Computed values

HSE06 on r2SCAN geometries gives an O atom (bonded to 2 In and 1 Ga; 3.32 Å from the defect) at an O vacancy with one H 2.3 Å away (charge -1; as H on metal; the missing O was bonded to 1 In, 2 Ga and 1 Zn; the metals nearest to the vacant site are Ga at 1.6 Å, In at 1.7 Å, Ga at 2.5 Å, Zn at 2.6 Å and In at 3.7 Å) in amorphous In-Ga-Zn-O (In:Ga:Zn = 1:2:1) (remark: such values missed their lab check; a learned potential made the glass; metals trap two of the electrons, and in HSE06 such forms are almost never as stable as charge +1) an oxygen-17 quadrupolar coupling C_Q of 4.43 MHz.
r2SCAN molecular dynamics gives one impact of a neutral 25 eV Kr atom on single layer of WSe2 (incidence angle 0°, b = 0.51 Å from the topmost Se and b = 1.48 Å from W 1.7 Å below the top, T_slab = 0 K, depth below the uppermost host atom, negative above) (remark: one trajectory, not a mean) a depth of the projectile at t = 1.3 fs of -3.95 Å, a depth of the projectile at t = 9.8 fs of -3.30 Å, a depth of the projectile at t = 18.5 fs of -2.65 Å, a depth of the projectile at t = 27.4 fs of -2.01 Å, a depth of the projectile at t = 38.8 fs of -1.40 Å and a depth of the projectile at t = 41.7 fs of -1.31 Å.
TASK predicts that oxygen vacancy near the HfO2/GaN(0001) interface (interface 2, GaN (000-1) (N face)/amorphous HfO2, d = 3.9 Å into the HfO2, site bonded to 4 Hf atoms) (remark: one site in one model; one charge is only metastable; the defect moves or rebonds away from this site; a lower structure may be missing; the same calculation in HSE06 missed its lab check) has a +2/+1 CTL relative to the GaN VBM of 4.17 eV and a +2/0 CTL relative to the GaN VBM of 3.29 eV.
ωB97M-V/SMD//B3LYP-D4 gives Ge-Si bond oxidation in an aqueous medium with ClO⁻ as the oxidant (SiGe represented by a Ge(OH)3-SiH3 cluster) (stepwise oxidative pathway, 1 M etchant, 3 added explicit waters) (remark: this method missed its lab check; the change with temperature is unreliable; only the oxidant's O transfer was searched, and its Cl transfer may be much faster; ωB97M-V's barriers for Ge and SiGe are far above those from measured etch rates) a ΔG‡(80 °C, largest rise from reactants or any earlier minimum) of 44.2 kJ mol⁻¹ and a log10 of the pseudo-first-order Eyring rate constant per bond in s⁻¹ at 80 °C and 1 mol/L etchant of 6.3.
PBEsol ΔSCF on r2SCAN geometries predicts that the complex formed by gallium at the germanium position and silicon at the germanium position in argutite (GeO2) (charge -1, atom: O with 1 Si at 1.75 Å, 1 Ge at 1.87 Å and 1 Ga at 1.95 Å, 1.8 Å from the defect) (remark: such values missed their lab check) has an O 1s binding energy shift with respect to the pristine bulk of -0.66 eV.
DFT-PBEsol gives P diffusion in fcc Rh (bulk) (remark: the same calculation in r2SCAN missed its lab check) a relative stability of substitutional P (energy above the lowest-energy P state there) of 0.00 eV, an energy of the P–vacancy complex on Rh sites above the most stable P configuration there of 1.72 eV and an energy difference between the P interstitial or interstitialcy and the most stable state of P there of 1.43 eV.
r2SCAN+rVV10 gives a gain peak (mostly the C-C stretch of CH bonded to two C and Hf) in the infrared difference spectrum (after less before, reacting groups only, field normal to the surface, 20 cm-1 line width) of the step O-H* + Hf(MeCp)2Me(OMe) → O-Hf(MeCp)Me(OMe)* + MeCpH on low-cristobalite SiO2(101) (single-silanol coverage: 4.9 nm⁻²) (1.6 nm² supercell) (remark: such values missed their lab check in r2SCAN+rVV10; the product may have lower forms) a ν̃_harm of 1522 cm-1.
PBEsol ΔSCF on r2SCAN geometries predicts that the complex formed by lanthanum at the hafnium position and interstitial hydrogen in zircon-type HfSiO4 (charge 0, atom: O with 1 H at 1.00 Å, 1 Si at 1.70 Å, 1 Hf at 2.35 Å and 1 La at 2.58 Å, 1.0 Å from the defect) (remark: such values missed their lab check) has an O 1s binding energy shift with respect to the pristine bulk of 2.15 eV.
DFT-HSE06 predicts that rhodium at the zinc position in zincite (ZnO) (charge +2, spin 1/2, about Cs symmetry, nucleus: O with 1 Rh at 1.89 Å and 3 Zn at 2.06 to 2.11 Å, 1.89 Å from the atom with the most spin) has an isotropic part of the ¹⁷O hyperfine tensor of -8.24 MHz, an axial component of the ¹⁷O hyperfine tensor, (A∥ − A_iso)/2 of -15.3 MHz, a ¹⁷O NQCC of -8.27 MHz, a quadrupole asymmetry parameter of 0.50, a ∫(ρ↑ − ρ↓) dV over the atom's Voronoi cell of 0.075 electrons and a l = 0 projected spin population in the atom's PAW sphere of 0.001 electrons.
r2SCAN-D4//ωB97X-D3(BJ) predicts that the gas-phase reaction Hf(MeCp)2(CH3)2 + Si(NH2)4 → Hf(MeCp)(CH3)2(NH2) + Si(NH2)3(cyclo[C(CH3)CHCHCHCH]) (second reactant: a molecular model of an amino group; surface modeled: silicon nitride) (remark: not checked against measurements; another of the model's groups binds in the highest saddle, which may lie too low) has a 298 K activation enthalpy for the singlet channel measured from the separated-reactant asymptote of 165.9 kJ mol⁻¹.
optB88-vdW//rev-vdW-DF2 gives Ir(EtCp)(cod) adsorbed on Ir(211) precovered with 7.7 CO per nm² (1.82 nm² cell, cod: 1,5-cyclooctadiene) (remark: the same calculation in rev-vdW-DF2 missed its lab check on clean surfaces) a binding energy to the surface (negative if bound) of -2.07 eV.
RPBE//rev-vdW-DF2 gives Cu(CH3C(O)CHC(CH2)O)(acac) adsorbed on Al/Cu-terminated θ-CuAl2(101) (acac: acetylacetonate) (remark: the same calculation in rev-vdW-DF2 missed its lab check; some starts fell apart, so it may be short-lived) a ΔE_form (ref. Cu(s), CH4(g), H2O(g), H2(g)) of 11.94 eV.
transition-state theory on RPBE with r2SCAN+rVV10's prefactor gives a single Al adatom at a close-packed step of Pt(100) (remark: the same calculation in r2SCAN+rVV10 missed its lab check on barriers) a terrace hopping rate per path at 25 °C of 6.2e-08 s⁻¹, a terrace hopping rate per path at 100 °C of 0.00069 s⁻¹, a terrace hopping rate per path at 250 °C of 28 s⁻¹ and a terrace hopping rate per path at 400 °C of 10000 s⁻¹.
HISS gives interstitial O in amorphous Ga-Zn oxide (Ga:Zn = 1:2) (at a site where it rests at charge 0 as a peroxide ion, with O bonded to Ga at 1.94 Å, Ga at 1.94 Å, and O bonded to Zn at 2.05 Å, Zn at 2.06 Å) (remark: a learned potential made the glass; not checked against measurements, and a related check on crystals missed; one site in one model; a lower form exists; includes a lasting rearrangement of the glass) a transition level (0/2-) below Ec of 1.88 eV and a transition level (0/2-) above Ev of 1.82 eV.
DFT-HSE06 predicts that O vacancy with added N near the amorphous HfO2/amorphous In2O3 interface (in the amorphous HfO2, 1.0 Å away from interface 1) (remark: one site in one model; shallow levels aren't counted; the defect moves or rebonds away from this site; includes a wider rearrangement of the stack; a more oxidized form may be more stable) has a stable charge state q at EF = EV (amorphous In2O3) of 5 e.
binary-encounter-Bethe (BEB) theory on G0W0 levels//ωB97X-D3(BJ) gives gaseous SiMe3(NHtBu) (name: (tert-butylamino)trimethylsilane) (remark: not checked against measurements) a total ionization cross section at an incident electron energy of 10 eV of 0.217 Å², a total ionization cross section at an incident electron energy of 12 eV of 0.850 Å², a total ionization cross section at an incident electron energy of 15 eV of 3.49 Å², a total ionization cross section at an incident electron energy of 20 eV of 9.97 Å², a total ionization cross section at an incident electron energy of 30 eV of 19.1 Å² and a total ionization cross section at an incident electron energy of 50 eV of 26.3 Å².
r2SCAN on r2SCAN+rVV10 geometries gives a C atom (bonded to 3 H and N; one of 2 alike) of intact adsorbed HNMe2 on a-Si3N4 whose surface holds 4.3 F and 4.3 NH per nm² (surface coverage 0.86 nm⁻²) (remark: one small patch, and a learned potential made the glass; the surface is metastable, as it has a lower form) a Bader charge on C in the ground state of 0.30 e, a Bader charge of C with the core hole (hole charge included) of -0.79 e and a gain in QTAIM electron population of the adsorbate due to the core hole (exaggerates the charge transfer) of 0.13.
detailed balance with unit sticking on optB88-vdW//rev-vdW-DF2 predicts that AlH2(Me-amd) adsorbed on Al-terminated NiAl(100) (Me-amd: N,N'-dimethylacetamidinate) (remark: the same calculation in rev-vdW-DF2 missed its lab check on binding energies) has a log10 of the desorption rate constant in s⁻¹ at 200 °C of -18.4, a log10 of the desorption rate constant in s⁻¹ at 300 °C of -11.5 and a log10 of the desorption rate constant in s⁻¹ at 400 °C of -6.7.
DFT-HSE06 predicts that Ge on Si's site near the interface of HfO2/SiO2 on Si(001) (0.7 Å into the amorphous SiO2 from interface 2, the first interface of SiO2 with HfO2, at a site bonded to 4 O) (remark: one site in one model; a metastable level; includes a wider rearrangement of the stack; not converged with the cell's size; this method missed its lab check) has an Et − Ev (0/-1), Si of 0.72 eV, a trap depth below the Si conduction band, 0/-1 transition of 0.41 eV, a thermodynamic charge-state transition energy (0/-1) measured from the valence band top of amorphous SiO2 of 4.27 eV, an Ec − E(0/-1), amorphous SiO2 of 3.20 eV, a thermodynamic charge-state transition energy (0/-1) measured from the valence band top of amorphous HfO2 of 3.92 eV and an Ec − E(0/-1), amorphous HfO2 of 1.64 eV.
DFT-HSE06 gives near-interface V_N, SiO2 on the polar faces of Al0.25Ga0.75N (5.9 Å deep in Al0.25Ga0.75N from interface 2, the N-polar (000-1) face of Al0.25Ga0.75N in contact with SiO2, coordinated by 2 Al and 2 Ga) (remark: one site in one model; this method missed its lab check) an isotropic Ga-69 hyperfine coupling constant of the atom with the largest spin density, charge state +2 of 226.2 MHz.
harmonic transition-state theory on optB88-vdW//rev-vdW-DF2 predicts that the reaction CH3C(CH2)NH2* → CH3C(CH)NH2* + H* on Co/Si-terminated CoSi2(110) (remark: the same calculation in rev-vdW-DF2 missed its lab check on barriers) has a 200 °C forward rate constant, log10(k/s⁻¹) of 1.2, a 300 °C forward rate constant, log10(k/s⁻¹) of 3.2, a 400 °C forward rate constant, log10(k/s⁻¹) of 4.7, a common logarithm of the rate constant of the back reaction in s⁻¹ per site, at 300 °C and unit coverages of 5.1 and a log10 of the reaction probability per gas-surface collision at 300 °C of -1.0.
r2SCAN ΔSCF gives an O atom (neighbours Ga at 1.82 Å (which has 4 O), Zn at 1.97 Å (4 O), In at 2.11 Å (5 O)) in amorphous In-Ga-Zn-O (In:Ga:Zn = 3:1:1) (pristine, quenched model 7) (remark: not checked against measurements; a learned potential made the glass) an O 1s binding energy relative to the average for oxygen in the defect-free film of 0.18 eV.
DFT-PBEsol gives the band of the Al-Cl stretch of Cl bonded to Al and Mo (2 modes per cell) at the reacting site after the step MoCl5 → MoCl4* + Cl* on clean Al(111) (1.1 nm² supercell) (remark: not checked against measurements; the product may have lower forms) a per-cell infrared absorption intensity for light polarized normal to the surface of 11 km/mol.
B2GP-PLYP-D3(BJ)//ωB97X-D3(BJ) predicts that the gas-phase dissociative electron attachment e⁻ + PH(NEtMe)2 → PH(NEtMe) + NEtMe⁻ (remark: not checked against measurements) has a thermochemical reaction threshold ΔE(0 K) of 2.23 eV.
DD-RSH-CAM predicts that palladium at the zinc position in ordered Mg0.125Zn0.875Se in F-43m, no. 216 (ordered compound, not a random alloy, Wyckoff site 4b, 4 × Se at d_avg = 2.47 Å) has a nearest-neighbor Pd-Se distance (charge state +1) of 2.48 Å, a distance of the Pd atom from the lattice site, charge +1 of 0.04 Å, a nearest-neighbor Pd-Se distance (charge state 0) of 2.48 Å, a distance of the Pd atom from the lattice site, charge 0 of 0.10 Å, a nearest-neighbor Pd-Se distance (charge state -1) of 2.51 Å and a distance of the Pd atom from the lattice site, charge -1 of 0.04 Å.
RPBE//rev-vdW-DF2 gives the reaction Ru(cymene)(chd)* → Ru(cyclo[C(CH(CH3)2)CHCHC(CH2)CHCH])(chd)* + H* on Ru(0001) precovered with 5.0 O per nm² (1.59 nm² cell, chd: 1,3-cyclohexadiene, cymene: p-cymene) a change in transition-state energy from the clean surface, with both energies relative to the gas of 0.43 eV.
PBEsol on r2SCAN geometries predicts that interstitial Fe in ZrC in Fm-3m (remark: not checked against measurements) has a Fe defect formation energy (reference: elemental bulk Fe) of 5.39 eV.
G0W0@ωB97X-D3(BJ)//ωB97X-D3(BJ) predicts that gaseous Al(SH)3 (name: tris(sulfanyl)aluminium) (remark: not checked against measurements) has a vertical ionization energy from occupied level 2 (counted from the HOMO, degenerate levels as one) of 11.1 eV, a vertical ionization energy from occupied level 3 (counted from the HOMO, degenerate levels as one) of 11.4 eV, a vertical ionization energy from occupied level 4 (counted from the HOMO, degenerate levels as one) of 13.0 eV, a vertical ionization energy from occupied level 5 (counted from the HOMO, degenerate levels as one) of 14.7 eV, a vertical ionization energy from occupied level 6 (counted from the HOMO, degenerate levels as one) of 15.0 eV and a vertical ionization energy from occupied level 7 (counted from the HOMO, degenerate levels as one) of 22.5 eV.
LAK on r2SCAN geometries gives an O atom (bonded to 3 In and 1 Zn; 2.68 Å from the defect) at an O vacancy holding one H (charge -1; as H on metal; the missing O was bonded to 3 In; nearest metals In at 2.0 Å, In at 2.1 Å, In at 2.3 Å, In at 3.1 Å and In at 3.3 Å) in amorphous In-Ga-Zn-O (In:Ga:Zn = 4:1:1) (remark: such values missed their lab check; a learned potential made the glass; metals trap two of the electrons, and in HSE06 such forms are almost never as stable as charge +1; includes a lasting rearrangement of the glass) an oxygen-17 quadrupolar coupling C_Q of -1.92 MHz.
r2SCAN+rVV10 predicts that the band of the wag of SiH2 bonded to two Si (mixed with the twist of SiH2 bonded to two Si; one mode per cell) at the reacting site after the step Si2H6(g) → Si2H5* + H* (at the two atoms of one dimer (bare Si and bare Si)) on otherwise H-covered Si(001)-2×1 (2.4 nm² cell) (remark: not checked against measurements; the product may have lower forms) has a per-cell infrared absorption intensity for light polarized normal to the surface of 42 km/mol.
r2SCAN+rVV10 gives rutile TiO2 with 2 Zn for Ti and 4 Ta for Ti in 12 formula units (lowest arrangement found, stress-free, space group Cmmm, the ideal rutile cell's axes a ≤ b) (remark: not checked against measurements) a length of lattice vector a of 4.648 Å, a unit-cell dimension b of 4.648 Å, a c-axis lattice constant of 3.019 Å, a Vf.u. of 32.61 Å³ and a largest departure of a unit-cell angle from 90° of 0.3 degrees.
ωB97M-V//ωB97X-D3(BJ) predicts that gaseous BCl(hfac) (name: chloro(hexafluoroacetylacetonato)boron) (remark: not checked against measurements) has an adiabatic ionization energy of 7.89 eV.